DFT results

Formula & Space group & System & Functional & Work function [eV] \\
\hline
Cu₄Au₅(301) slab & No. 139 & - & r²SCAN & 5.02 \\
LiTiO₂(100) slab & No. 141 & - & r²SCAN & 2.11 \\
SnSiTe₃(101̄3) slab & No. 162 & - & r²SCAN+rVV10 & 5.04 \\
Sc₂Fe₃Al(101̄7) slab & No. 166 & - & r²SCAN & 3.61 \\
Hf₂Ni(211) slab & No. 140 & spin polarisation off & r²SCAN & 4.09 \\
Sr₂Si₃(010) slab & No. 63 & - & r²SCAN & 1.94 \\
Y₃Pt₄Ge₆(001) slab & No. 11 & - & r²SCAN & 3.69 \\
CuSn₂As₃(010) slab & No. 9 & - & r²SCAN & 4.69 \\
La₂Rh₆B(211) slab & No. 225 & - & r²SCAN & 3.58 \\
YSe₅(011) slab & No. 63 & - & r²SCAN+D4 & 5.37 \\
Pd3AgBi & P21/m & (112) surface & GGA-PBEsol & 4.65 \\
Pd3Ag6Au2 & P-1 & (-211) surface & r²SCAN & 4.73 \\
B2 ScPt(221) slab & - & - & r²SCAN & 3.38 \\
Zr₃GaO(130) slab & No. 63 & - & r²SCAN & 3.76 \\
NiIrP(100) slab & No. 216 & spin polarisation off & r²SCAN & 5.17 \\
Li4Ba3Bi4 & Immm & (121) surface & r²SCAN+rVV10 & 3.57 \\
La₄GaTe₃(121) slab & No. 13 & - & r²SCAN & 3.02 \\
Nb₂CuSi₂(110) slab & No. 71 & - & r²SCAN & 4.45 \\
SrIrIn₄(012) slab & No. 51 & - & r²SCAN & 3.84 \\
RuIr₃(213) slab & No. 139 & - & r²SCAN & 5.00 \\
LaMg₅Ga₂(121) slab & No. 71 & - & r²SCAN & 3.74 \\
zirconium monogermanide(101) slab & No. 63 & - & r²SCAN & 4.13 \\
Li₅Mg₂Ag₅(311) slab & No. 12 & - & r²SCAN & 3.57 \\
Er₃InN(210) slab & No. 221 & - & r²SCAN & 3.36 \\
Hf₄Al₅(101) slab & No. 139 & - & r²SCAN & 3.99 \\
CaNiIn₄(150) slab & No. 63 & spin polarisation off & GGA-PBEsol & 3.89 \\
Pd₂HfIn(111) slab & No. 225 & - & r²SCAN & 4.60 \\
TiIr3Al2 & P4/mmm & (103) surface & r²SCAN & 4.87 \\
Hf2ZrGaC & Cmcm & (010) surface & r²SCAN & 4.85 \\
VCoP & Pnma & (013) surface & r²SCAN & 4.26 \\
CaCu6Ge2 & R-3m & (10-17) surface & r²SCAN & 4.03 \\
Ba4GaO & Cmcm & (001) surface & r²SCAN & 2.14 \\